Simulation summary

## Ag2Cd2Ga2TeSe5 (P1)
PET-OMat-S (machine-learned potential) results
compression modulus: 44 GPa

## Nb11W (Immm)
PET-OMat-S (machine-learned potential) results
compression modulus: 177 GPa

## GaAl2B2N5 (Imm2)
PBEsol results
compression modulus: 248 GPa

## Ca2MgTe2S (Immm)
SevenNet-0 (machine-learned potential) results
compression modulus: 43 GPa